AgMg3Pd(PO4)3 (space group C2/c) | r2SCAN+rVV10 | formation energy: -2.41 eV per atom
ErMoO4Cl (space group C2/m) | r2SCAN+rVV10 | volume: 16.6 Å³ per atom